When the gas-phase ligand exchange Hf(N(CH3)2)4 + SiCl4 → Hf(N(CH3)2)3Cl + SiCl3N(CH3)2 is calculated with ωB97X-D3(BJ), the Hf-N distance (reacting bond in the first reactant) is 2.05 Å, the Hf-N Mayer bond order (reacting bond in the first reactant) is 1.04, the Hirshfeld charge on the Hf in the first reactant is 0.70 e, the Si-Cl distance (reacting bond in the second reactant) is 2.02 Å, the Si-Cl Mayer bond order (reacting bond in the second reactant) is 1.25 and the Hirshfeld charge on the Si in the second reactant is 0.34 e. We ran B3LYP-D4/C-PCM on the second transition state in the aqueous cleavage of the Hf-N bond of HfF3-NHHf(OH)3 (a cluster model of the oxidised surface of a nitride of Hf) by F⁻ (3 further explicit waters, etchant at 1 mol/L, a path on which the metal first binds the new group; at this point: Hf-N breaks) and found that its Hf-N distance (bond to the leaving group) is 3.446 Å and its magnitude of the imaginary frequency is 72 cm-1. We ran ωB97X-D3(BJ) on gaseous Hf(NHtBu)(OMe)3 (name: (tert-butylamido)trimethoxohafnium) and found that its Hf-N distance is 2.052 Å, its shortest Hf-O distance (center to ligand) is 1.929 Å, its longest Hf-O distance (center to ligand) is 1.939 Å, its smallest N-Hf-O angle is 104 degrees, its largest N-Hf-O angle is 111 degrees and its smallest O-Hf-O angle is 109 degrees. When an intermediate of the gas-phase ligand exchange Hf(N(CH3)2)3Cp + AlH3 → HfH(N(CH3)2)2Cp + AlH2(N(CH3)2) (on the singlet surface, new bonds made with the old ones still present) is calculated with ωB97X-D3(BJ), the Hf-N distance (bond that the reaction breaks) is 2.27 Å, the Hf-N Mayer bond order (bond that the reaction breaks) is 0.52, the Al-H distance (bond that the reaction breaks) is 1.66 Å, the Al-H Mayer bond order (bond that the reaction breaks) is 0.58, the Hf-H distance (bond that the reaction forms) is 2.11 Å and the Hf-H Mayer bond order (bond that the reaction forms) is 0.36. We ran ωB97X-D3(BJ) on the reactant complex of the gas-phase protolysis Hf(N(CH3)2)3Cp + HCOOH → Hf(N(CH3)2)2(HCOO)Cp + HN(CH3)2 (spin singlet) and found that its Hf-N distance (bond that the reaction breaks) is 2.15 Å, its Hf-N Mayer bond order (bond that the reaction breaks) is 0.70, its H-O distance (bond that the reaction breaks) is 1.07 Å, its H-O Mayer bond order (bond that the reaction breaks) is 0.74, its Hf-O distance (bond that the reaction forms) is 3.97 Å and its Hf-O Mayer bond order (bond that the reaction forms) is 0.05.